Computed values

According to rev-vdW-DF2, the reaction Mo(N(CH3)2)3(NH2)* → Mo(N(CH3)2)3(NH)* + H* on Mo/N-terminated β-Mo2N(001) has a N-H distance in the transition state (breaking bond) of 1.39 Å, a magnitude of the transition state's imaginary frequency (rigid slab) of 1278 cm-1, a net Bader charge on the adsorbate in the transition state of -0.88 e and a zero-point correction to the forward barrier of -0.20 eV.